At the DFT (r2SCAN) level, the Y-Rh-Zn compound Y<sub>2</sub>Rh<sub>5</sub>Zn<sub>5</sub> in Pmmm shows a states at the Fermi level of 0.53 per eV per atom.